Calculated properties

compound; system; method; remark; result
gaseous CF3OH; name: trifluoromethanol; ωB97X-D3(BJ); -; "zero-point vibrational energy 0.792 eV; smallest harmonic wavenumber 227 1/cm; largest harmonic wavenumber 3848 1/cm"
gaseous Mo(acac)2⁻; quartet, rearranged, anion of: bis(acetylacetonato)molybdenum; ωB97X-D3(BJ); a ground state's spin is unsure; zero-point vibrational energy 6.103 eV
gaseous MoEt⁺; quintet, rearranged, cation of: ethylmolybdenum; ωB97X-D3(BJ); -; "zero-point vibrational energy 1.724 eV; smallest harmonic wavenumber 249 1/cm; largest harmonic wavenumber 3205 1/cm"
gaseous IrH⁺; quartet, cation of: iridium monohydride; ωB97X-D3(BJ); -; "zero-point vibrational energy 0.143 eV; vibrational constant ωe 2312 1/cm"
gaseous MoF2(NH2); name: amidodifluoromolybdenum; ωB97X-D3(BJ); -; "zero-point vibrational energy 0.794 eV; smallest harmonic wavenumber 150 1/cm; largest harmonic wavenumber 3648 1/cm"
gaseous SiCl(OMe); name: chloro(methoxo)silicon; ωB97X-D3(BJ); -; "zero-point vibrational energy 1.207 eV; smallest harmonic wavenumber 57 1/cm; largest harmonic wavenumber 3159 1/cm"
gaseous SeCl(SMe); name: chloro(methanethiolato)selenium; ωB97X-D3(BJ); -; "zero-point vibrational energy 1.114 eV; smallest harmonic wavenumber 86 1/cm; largest harmonic wavenumber 3186 1/cm"
gaseous WO(NMe2)⁻; triplet, anion of: (dimethylamido)oxotungsten; ωB97X-D3(BJ); a ground state's spin is unsure; zero-point vibrational energy 2.274 eV
gaseous InFI2; name: fluorodiiodoindium; ωB97X-D3(BJ); -; zero-point vibrational energy 0.082 eV
gaseous SiH3(nBu); name: butylsilane; ωB97X-D3(BJ); -; zero-point vibrational energy 4.035 eV
gaseous FSO3H; name: fluorosulfonic acid; ωB97X-D3(BJ); -; "zero-point vibrational energy 0.762 eV; smallest harmonic wavenumber 303 1/cm; largest harmonic wavenumber 3802 1/cm"
gaseous PtOF⁻; triplet, anion of: fluorooxoplatinum; ωB97X-D3(BJ); -; zero-point vibrational energy 0.112 eV
gaseous Si(SiH3)Cl2⁻; singlet, anion of: dichloro(silyl)silicon; ωB97X-D3(BJ); -; "zero-point vibrational energy 0.748 eV; smallest harmonic wavenumber 102 1/cm; largest harmonic wavenumber 2171 1/cm"
gaseous TiF3(NH2)⁻; doublet, anion of: amidotrifluorotitanium; ωB97X-D3(BJ); -; "zero-point vibrational energy 0.792 eV; smallest harmonic wavenumber 34 1/cm; largest harmonic wavenumber 3626 1/cm"
gaseous SiPh(OMe)3⁺; doublet, cation of: trimethoxy(phenyl)silane; ωB97X-D3(BJ); -; zero-point vibrational energy 5.968 eV
gaseous TiH3Cl⁻; doublet, anion of: chlorotrihydridotitanium; ωB97X-D3(BJ); -; "zero-point vibrational energy 0.427 eV; smallest harmonic wavenumber 161 1/cm; largest harmonic wavenumber 1582 1/cm"
gaseous CrO2(OH)⁻; triplet, anion of: hydroxodioxochromium; ωB97X-D3(BJ); -; "zero-point vibrational energy 0.498 eV; smallest harmonic wavenumber 154 1/cm; largest harmonic wavenumber 3906 1/cm"
gaseous ReCl⁻; sextet, anion of: rhenium monochloride; ωB97X-D3(BJ); -; "zero-point vibrational energy 0.014 eV; vibrational constant ωe 227 1/cm"
gaseous CH2NHMe⁺; singlet, cation of: methylaminomethyl radical; ωB97X-D3(BJ); -; zero-point vibrational energy 2.267 eV
gaseous CF2; name: difluorocarbene; ωB97X-D3(BJ); -; zero-point vibrational energy 0.191 eV
gaseous CuF(dmap)⁺; triplet, cation of: (1-dimethylamino-2-propoxo)fluorocopper; ωB97X-D3(BJ); "a ground state's spin is unsure; the ion is at best metastable"; zero-point vibrational energy 4.752 eV
gaseous Zr(NH2)3⁺; singlet, cation of: triamidozirconium; ωB97X-D3(BJ); -; zero-point vibrational energy 2.057 eV
gaseous InMe2(NH3)⁺; singlet, cation of: amminedimethylindium; ωB97X-D3(BJ); -; zero-point vibrational energy 2.996 eV
gaseous AlMe(NH2)⁻; singlet, anion of: amido(methyl)aluminium; ωB97X-D3(BJ); -; "zero-point vibrational energy 1.599 eV; smallest harmonic wavenumber 43 1/cm; largest harmonic wavenumber 3657 1/cm"